RhRu₇ [Fm3̄m, No. 225]
functional: PBEsol+DMFT
largest persistent d-electron local moment in the paramagnet: 0.117 μB
largest unscreened (instantaneous) d-shell local moment: 1.604 μB
quasiparticle mass enhancement: 1.222

La2FeIr4Sn3 [P-4m2], on the lattice of La2FeIr4Ge3
functional: PBEsol+DMFT
largest persistent d-electron local moment in the paramagnet: 2.057 μB
largest unscreened (instantaneous) d-shell local moment: 2.481 μB